DFT results

Q: What does transition-state theory on CCSD(T)//PBE0-D3(BJ) give for the gas-phase reaction B(OtBu)3 + H2S → B(OtBu)2(SH) + tBuOH (remark: not checked against measurements; the barrier from the reactants' complex may be much higher)?
A: The common logarithm of the pseudo-unimolecular rate constant in s⁻¹ at 200 °C with the co-reactant at 100 Pa is -11.7, the common logarithm of the pseudo-unimolecular rate constant in s⁻¹ at 300 °C with the co-reactant at 100 Pa is -9.3 and the common logarithm of the pseudo-unimolecular rate constant in s⁻¹ at 400 °C with the co-reactant at 100 Pa is -7.5.

Q: What does transition-state theory on CCSD(T)//PBE0-D3(BJ) give for the gas-phase reaction Rh(MeCp)(chd) + NH3 → Rh(NH2)(chd) + MeCpH (chd: 1,3-cyclohexadiene) (remark: not checked against measurements; the saddle lies below the separated products; the barrier from the reactants' complex may be much higher)?
A: The common logarithm of the pseudo-unimolecular rate constant in s⁻¹ at 200 °C with the co-reactant at 100 Pa is -16.7, the common logarithm of the pseudo-unimolecular rate constant in s⁻¹ at 300 °C with the co-reactant at 100 Pa is -13.4 and the common logarithm of the pseudo-unimolecular rate constant in s⁻¹ at 400 °C with the co-reactant at 100 Pa is -11.0.

Task: estimate the transition-state theory on ωB97M-V//PBE0-D3(BJ) result for the gas-phase reaction Ge(OtBu)4 + NH3 → Ge(NH2)(OtBu)3 + tBuOH (remark: not checked against measurements; the barrier from the reactants' complex may be much higher).
Answer: common logarithm of the pseudo-unimolecular rate constant in s⁻¹ at 200 °C with the co-reactant at 100 Pa -10.4, common logarithm of the pseudo-unimolecular rate constant in s⁻¹ at 300 °C with the co-reactant at 100 Pa -8.1 and common logarithm of the pseudo-unimolecular rate constant in s⁻¹ at 400 °C with the co-reactant at 100 Pa -6.5

Task: estimate the transition-state theory on PBE0-D3(BJ) result for the gas-phase reaction Y(EtCp)3 + NH3 → Y(EtCp)2(NH2) + EtCpH (remark: not checked against measurements; the saddle lies below the separated products; the barrier from the reactants' complex may be much higher).
Answer: common logarithm of the pseudo-unimolecular rate constant in s⁻¹ at 200 °C with the co-reactant at 100 Pa -3.6, common logarithm of the pseudo-unimolecular rate constant in s⁻¹ at 300 °C with the co-reactant at 100 Pa -2.6 and common logarithm of the pseudo-unimolecular rate constant in s⁻¹ at 400 °C with the co-reactant at 100 Pa -1.9

Task: estimate the transition-state theory on CCSD(T)//PBE0-D3(BJ) result for the gas-phase reaction SiMe2Cl2 + NH3 → SiMe2Cl(NH2) + HCl (remark: not checked against measurements; the barrier from the reactants' complex may be much higher).
Answer: common logarithm of the pseudo-unimolecular rate constant in s⁻¹ at 200 °C with the co-reactant at 100 Pa -3.2, common logarithm of the pseudo-unimolecular rate constant in s⁻¹ at 300 °C with the co-reactant at 100 Pa -2.2 and common logarithm of the pseudo-unimolecular rate constant in s⁻¹ at 400 °C with the co-reactant at 100 Pa -1.6

Q: What does transition-state theory on ωB97M-V//PBE0-D3(BJ) give for the gas-phase reaction SiMe3(NMe2) + NH3 → SiMe3(NH2) + HNMe2 (remark: not checked against measurements; the barrier from the reactants' complex may be much higher)?
A: The common logarithm of the pseudo-unimolecular rate constant in s⁻¹ at 200 °C with the co-reactant at 100 Pa is -13.5, the common logarithm of the pseudo-unimolecular rate constant in s⁻¹ at 300 °C with the co-reactant at 100 Pa is -10.9 and the common logarithm of the pseudo-unimolecular rate constant in s⁻¹ at 400 °C with the co-reactant at 100 Pa is -9.0.

Q: What does transition-state theory on PBE0-D3(BJ) give for the gas-phase reaction Ir(C5Me5)(chd) + H2 → IrH(chd) + C5Me5H (chd: 1,3-cyclohexadiene) (remark: not checked against measurements; the saddle lies below the separated products; oxidative addition wasn't searched)?
A: The common logarithm of the pseudo-unimolecular rate constant in s⁻¹ at 200 °C with the co-reactant at 100 Pa is -17.0, the common logarithm of the pseudo-unimolecular rate constant in s⁻¹ at 300 °C with the co-reactant at 100 Pa is -12.2 and the common logarithm of the pseudo-unimolecular rate constant in s⁻¹ at 400 °C with the co-reactant at 100 Pa is -8.8.

Q: What does transition-state theory on CCSD(T)//PBE0-D3(BJ) give for the gas-phase reaction SiMe2(NMe2)2 + NH3 → SiMe2(NH2)(NMe2) + HNMe2 (remark: not checked against measurements; the barrier from the reactants' complex may be much higher)?
A: The common logarithm of the pseudo-unimolecular rate constant in s⁻¹ at 200 °C with the co-reactant at 100 Pa is -13.6, the common logarithm of the pseudo-unimolecular rate constant in s⁻¹ at 300 °C with the co-reactant at 100 Pa is -10.9 and the common logarithm of the pseudo-unimolecular rate constant in s⁻¹ at 400 °C with the co-reactant at 100 Pa is -8.9.

Task: estimate the transition-state theory on ωB97M(2)//PBE0-D3(BJ) result for the gas-phase reaction SiH2Me2 + HF → SiHMe2F + H2 (remark: not checked against measurements; the barrier from the reactants' complex may be much higher).
Answer: common logarithm of the pseudo-unimolecular rate constant in s⁻¹ at 200 °C with the co-reactant at 100 Pa -10.3, common logarithm of the pseudo-unimolecular rate constant in s⁻¹ at 300 °C with the co-reactant at 100 Pa -7.9 and common logarithm of the pseudo-unimolecular rate constant in s⁻¹ at 400 °C with the co-reactant at 100 Pa -6.2

Q: What does transition-state theory on r2SCAN-D4//PBE0-D3(BJ) give for the gas-phase reaction SiMe3(OEt) + NH3 → SiMe3(NH2) + EtOH (remark: not checked against measurements; the barrier from the reactants' complex may be much higher)?
A: The common logarithm of the pseudo-unimolecular rate constant in s⁻¹ at 200 °C with the co-reactant at 100 Pa is -13.1, the common logarithm of the pseudo-unimolecular rate constant in s⁻¹ at 300 °C with the co-reactant at 100 Pa is -10.4 and the common logarithm of the pseudo-unimolecular rate constant in s⁻¹ at 400 °C with the co-reactant at 100 Pa is -8.6.

Task: estimate the transition-state theory on ωB97M(2)//PBE0-D3(BJ) result for the gas-phase reaction SiF4 + NH3 → SiF3(NH2) + HF (remark: not checked against measurements; the barrier from the reactants' complex may be much higher).
Answer: common logarithm of the pseudo-unimolecular rate constant in s⁻¹ at 200 °C with the co-reactant at 100 Pa -9.1, common logarithm of the pseudo-unimolecular rate constant in s⁻¹ at 300 °C with the co-reactant at 100 Pa -6.9 and common logarithm of the pseudo-unimolecular rate constant in s⁻¹ at 400 °C with the co-reactant at 100 Pa -5.4

Q: What does transition-state theory on r2SCAN-D4//ωB97M-V give for the gas-phase reaction Cu(iPr-amd)2 + H2O → Cu(OH)(iPr-amd) + HiPr-amd (iPr-amd: N,N'-diisopropylacetamidinato) (remark: not checked against measurements; the saddle lies below the separated products; the reactants first form a complex; the barrier from the reactants' complex may be much higher)?
A: The common logarithm of the pseudo-unimolecular rate constant in s⁻¹ at 200 °C with the co-reactant at 100 Pa is 6.5, the common logarithm of the pseudo-unimolecular rate constant in s⁻¹ at 300 °C with the co-reactant at 100 Pa is 5.9 and the common logarithm of the pseudo-unimolecular rate constant in s⁻¹ at 400 °C with the co-reactant at 100 Pa is 5.3.

Q: What does transition-state theory on PBE0-D3(BJ) give for the gas-phase reaction Co(MeCp)2 + H2 → Co(MeCp)H + MeCpH (remark: not checked against measurements; the saddle lies below the separated products; a ground state's spin is unsure; the products need a change of spin; oxidative addition wasn't searched)?
A: The common logarithm of the pseudo-unimolecular rate constant in s⁻¹ at 200 °C with the co-reactant at 100 Pa is -10.3, the common logarithm of the pseudo-unimolecular rate constant in s⁻¹ at 300 °C with the co-reactant at 100 Pa is -7.8 and the common logarithm of the pseudo-unimolecular rate constant in s⁻¹ at 400 °C with the co-reactant at 100 Pa is -6.1.

Q: What does transition-state theory on PBE0-D3(BJ) give for the gas-phase reaction WO2Cl2 + SiH4 → WO2HCl + SiH3Cl (remark: not checked against measurements)?
A: The common logarithm of the pseudo-unimolecular rate constant in s⁻¹ at 200 °C with the co-reactant at 100 Pa is -7.8, the common logarithm of the pseudo-unimolecular rate constant in s⁻¹ at 300 °C with the co-reactant at 100 Pa is -6.0 and the common logarithm of the pseudo-unimolecular rate constant in s⁻¹ at 400 °C with the co-reactant at 100 Pa is -4.7.

Q: What does transition-state theory on PBE0-D3(BJ)//ωB97M-V give for the gas-phase reaction Ir(acac)(cod) + H2 → IrH(cod) + Hacac (acac: acetylacetonato, cod: 1,5-cyclooctadiene) (remark: not checked against measurements; the saddle lies below the separated products; oxidative addition wasn't searched)?
A: The common logarithm of the pseudo-unimolecular rate constant in s⁻¹ at 200 °C with the co-reactant at 100 Pa is -8.2, the common logarithm of the pseudo-unimolecular rate constant in s⁻¹ at 300 °C with the co-reactant at 100 Pa is -4.7 and the common logarithm of the pseudo-unimolecular rate constant in s⁻¹ at 400 °C with the co-reactant at 100 Pa is -3.0.

Q: What does transition-state theory on r2SCAN-D4//PBE0-D3(BJ) give for the gas-phase reaction TiCl4 + HF → TiFCl3 + HCl (remark: not checked against measurements; the barrier from the reactants' complex may be much higher)?
A: The common logarithm of the pseudo-unimolecular rate constant in s⁻¹ at 200 °C with the co-reactant at 100 Pa is 1.4, the common logarithm of the pseudo-unimolecular rate constant in s⁻¹ at 300 °C with the co-reactant at 100 Pa is 1.7 and the common logarithm of the pseudo-unimolecular rate constant in s⁻¹ at 400 °C with the co-reactant at 100 Pa is 2.0.

Q: What does transition-state theory on ωB97M-V//PBE0-D3(BJ) give for the gas-phase reaction CoI2 + H2 → CoHI + HI (remark: not checked against measurements; the saddle lies below the separated products; spin-orbit coupling is treated only roughly; oxidative addition wasn't searched)?
A: The common logarithm of the pseudo-unimolecular rate constant in s⁻¹ at 200 °C with the co-reactant at 100 Pa is -9.1, the common logarithm of the pseudo-unimolecular rate constant in s⁻¹ at 300 °C with the co-reactant at 100 Pa is -6.4 and the common logarithm of the pseudo-unimolecular rate constant in s⁻¹ at 400 °C with the co-reactant at 100 Pa is -4.6.

Task: estimate the transition-state theory on ωB97M(2)//PBE0-D3(BJ) result for the gas-phase reaction Ir(Me-amd)(C2H4)2 + NH3 → Ir(NH2)(C2H4)2 + HMe-amd (Me-amd: N,N'-dimethylacetamidinato) (remark: not checked against measurements; the saddle lies below the separated products; the reactants first form a complex; the barrier from the reactants' complex may be much higher).
Answer: common logarithm of the pseudo-unimolecular rate constant in s⁻¹ at 200 °C with the co-reactant at 100 Pa -8.3, common logarithm of the pseudo-unimolecular rate constant in s⁻¹ at 300 °C with the co-reactant at 100 Pa -5.2 and common logarithm of the pseudo-unimolecular rate constant in s⁻¹ at 400 °C with the co-reactant at 100 Pa -3.1

Task: estimate the transition-state theory on PBE0-D3(BJ) result for the gas-phase reaction MoOF4 + NH3 → MoOF3(NH2) + HF (remark: not checked against measurements; the barrier from the reactants' complex may be much higher).
Answer: common logarithm of the pseudo-unimolecular rate constant in s⁻¹ at 200 °C with the co-reactant at 100 Pa -5.6, common logarithm of the pseudo-unimolecular rate constant in s⁻¹ at 300 °C with the co-reactant at 100 Pa -4.2 and common logarithm of the pseudo-unimolecular rate constant in s⁻¹ at 400 °C with the co-reactant at 100 Pa -3.2

Task: estimate the transition-state theory on PBE0-D3(BJ) result for the gas-phase reaction Cu(dmap)2 + H2O → Cu(OH)(dmap) + Hdmap (dmap: 1-dimethylamino-2-propoxo) (remark: not checked against measurements; the saddle lies below the separated products; the barrier from the reactants' complex may be much higher).
Answer: common logarithm of the pseudo-unimolecular rate constant in s⁻¹ at 200 °C with the co-reactant at 100 Pa 0.8, common logarithm of the pseudo-unimolecular rate constant in s⁻¹ at 300 °C with the co-reactant at 100 Pa 1.6 and common logarithm of the pseudo-unimolecular rate constant in s⁻¹ at 400 °C with the co-reactant at 100 Pa 1.7

Task: estimate the transition-state theory on ωB97M(2)//ωB97M-V result for the gas-phase reaction NbH5 + NH3 → NbH4(NH2) + H2 (remark: not checked against measurements; the reactants first form a complex; the barrier from the reactants' complex may be much higher; at the collision or kT/h limit).
Answer: common logarithm of the pseudo-unimolecular rate constant in s⁻¹ at 200 °C with the co-reactant at 100 Pa 7.0 and common logarithm of the pseudo-unimolecular rate constant in s⁻¹ at 300 °C with the co-reactant at 100 Pa 7.0

Q: What does transition-state theory on r2SCAN-D4//PBE0-D3(BJ) give for the gas-phase reaction MoOCl4 + HF → MoOFCl3 + HCl (remark: not checked against measurements; the barrier from the reactants' complex may be much higher)?
A: The common logarithm of the pseudo-unimolecular rate constant in s⁻¹ at 200 °C with the co-reactant at 100 Pa is 1.3, the common logarithm of the pseudo-unimolecular rate constant in s⁻¹ at 300 °C with the co-reactant at 100 Pa is 1.6 and the common logarithm of the pseudo-unimolecular rate constant in s⁻¹ at 400 °C with the co-reactant at 100 Pa is 1.8.

Task: estimate the transition-state theory on ωB97M(2)//PBE0-D3(BJ) result for the gas-phase reaction Hf(OMe)4 + H2O → Hf(OH)(OMe)3 + MeOH (remark: not checked against measurements; the saddle lies below the separated products; the reactants first form a complex; the barrier from the reactants' complex may be much higher).
Answer: common logarithm of the pseudo-unimolecular rate constant in s⁻¹ at 200 °C with the co-reactant at 100 Pa 3.6, common logarithm of the pseudo-unimolecular rate constant in s⁻¹ at 300 °C with the co-reactant at 100 Pa 3.6 and common logarithm of the pseudo-unimolecular rate constant in s⁻¹ at 400 °C with the co-reactant at 100 Pa 3.6

Q: What does transition-state theory on PBE0-D3(BJ) give for the gas-phase reaction Pt(acac)2 + H2 → PtH(acac) + Hacac (acac: acetylacetonato) (remark: not checked against measurements; the saddle lies below the separated products; oxidative addition wasn't searched)?
A: The common logarithm of the pseudo-unimolecular rate constant in s⁻¹ at 200 °C with the co-reactant at 100 Pa is -9.1, the common logarithm of the pseudo-unimolecular rate constant in s⁻¹ at 300 °C with the co-reactant at 100 Pa is -6.5 and the common logarithm of the pseudo-unimolecular rate constant in s⁻¹ at 400 °C with the co-reactant at 100 Pa is -4.6.

Q: What does transition-state theory on PBE0-D3(BJ) give for the gas-phase reaction Co(MeCp)(cod) + NH3 → Co(NH2)(cod) + MeCpH (cod: 1,5-cyclooctadiene) (remark: not checked against measurements; the products need a change of spin; the barrier from the reactants' complex may be much higher)?
A: The common logarithm of the pseudo-unimolecular rate constant in s⁻¹ at 200 °C with the co-reactant at 100 Pa is -18.8, the common logarithm of the pseudo-unimolecular rate constant in s⁻¹ at 300 °C with the co-reactant at 100 Pa is -15.0 and the common logarithm of the pseudo-unimolecular rate constant in s⁻¹ at 400 °C with the co-reactant at 100 Pa is -12.4.

Task: estimate the transition-state theory on ωB97M-V//PBE0-D3(BJ) result for the gas-phase reaction MoO2(tBu-amd)2 + NH3 → MoO2(NH2)(tBu-amd) + HtBu-amd (tBu-amd: N,N'-di-tert-butylacetamidinato) (remark: not checked against measurements; the barrier from the reactants' complex may be much higher).
Answer: common logarithm of the pseudo-unimolecular rate constant in s⁻¹ at 200 °C with the co-reactant at 100 Pa -7.8, common logarithm of the pseudo-unimolecular rate constant in s⁻¹ at 300 °C with the co-reactant at 100 Pa -6.2 and common logarithm of the pseudo-unimolecular rate constant in s⁻¹ at 400 °C with the co-reactant at 100 Pa -5.0

Q: What does transition-state theory on ωB97M-V//PBE0-D3(BJ) give for the gas-phase reaction GeEt4 + NH3 → GeEt3(NH2) + C2H6 (remark: not checked against measurements; the barrier from the reactants' complex may be much higher)?
A: The common logarithm of the pseudo-unimolecular rate constant in s⁻¹ at 200 °C with the co-reactant at 100 Pa is -23.1, the common logarithm of the pseudo-unimolecular rate constant in s⁻¹ at 300 °C with the co-reactant at 100 Pa is -18.5 and the common logarithm of the pseudo-unimolecular rate constant in s⁻¹ at 400 °C with the co-reactant at 100 Pa is -15.3.

Q: What does transition-state theory on ωB97M-V//PBE0-D3(BJ) give for the gas-phase reaction SiPh(OMe)3 + HF → SiPhF(OMe)2 + MeOH (remark: not checked against measurements; the barrier from the reactants' complex may be much higher)?
A: The common logarithm of the pseudo-unimolecular rate constant in s⁻¹ at 200 °C with the co-reactant at 100 Pa is -3.7, the common logarithm of the pseudo-unimolecular rate constant in s⁻¹ at 300 °C with the co-reactant at 100 Pa is -2.7 and the common logarithm of the pseudo-unimolecular rate constant in s⁻¹ at 400 °C with the co-reactant at 100 Pa is -2.0.

Q: What does transition-state theory on ωB97M-V give for the gas-phase reaction AlEt2Cl + H2O → AlEt2(OH) + HCl (remark: not checked against measurements; the saddle lies below the separated products; the reactants first form a complex; the barrier from the reactants' complex may be much higher)?
A: The common logarithm of the pseudo-unimolecular rate constant in s⁻¹ at 200 °C with the co-reactant at 100 Pa is 2.4, the common logarithm of the pseudo-unimolecular rate constant in s⁻¹ at 300 °C with the co-reactant at 100 Pa is 2.4 and the common logarithm of the pseudo-unimolecular rate constant in s⁻¹ at 400 °C with the co-reactant at 100 Pa is 2.5.

Task: estimate the transition-state theory on ωB97M(2)//PBE0-D3(BJ) result for the gas-phase reaction Sn(NEtMe)4 + NH3 → Sn(NH2)(NEtMe)3 + HNEtMe (remark: not checked against measurements; the barrier from the reactants' complex may be much higher).
Answer: common logarithm of the pseudo-unimolecular rate constant in s⁻¹ at 200 °C with the co-reactant at 100 Pa -3.2, common logarithm of the pseudo-unimolecular rate constant in s⁻¹ at 300 °C with the co-reactant at 100 Pa -2.3 and common logarithm of the pseudo-unimolecular rate constant in s⁻¹ at 400 °C with the co-reactant at 100 Pa -1.7

Q: What does transition-state theory on ωB97M-V//PBE0-D3(BJ) give for the gas-phase reaction TiCl4 + H2 → TiHCl3 + HCl (remark: not checked against measurements)?
A: The common logarithm of the pseudo-unimolecular rate constant in s⁻¹ at 200 °C with the co-reactant at 100 Pa is -13.3, the common logarithm of the pseudo-unimolecular rate constant in s⁻¹ at 300 °C with the co-reactant at 100 Pa is -10.1 and the common logarithm of the pseudo-unimolecular rate constant in s⁻¹ at 400 °C with the co-reactant at 100 Pa is -7.8.

Q: What does transition-state theory on ωB97M(2)//PBE0-D3(BJ) give for the gas-phase reaction AlH3 + HF → AlH2F + H2 (remark: not checked against measurements; the reactants first form a complex; the barrier from the reactants' complex may be much higher; at the collision or kT/h limit)?
A: The common logarithm of the pseudo-unimolecular rate constant in s⁻¹ at 200 °C with the co-reactant at 100 Pa is 7.0.